Computed values

1. trigonal HfSSe in P3m1: rev-vdW-DF2 (remark: without LO-TO splitting) maximum zone-center phonon frequency (no LO-TO splitting) 301 1/cm
2. CrTaO4 in Pmn21: DFT (r2SCAN) orientationally averaged effective hole mass (harmonic average) 2.582 m_e, maximum site-projected spin moment 2.341 μ_B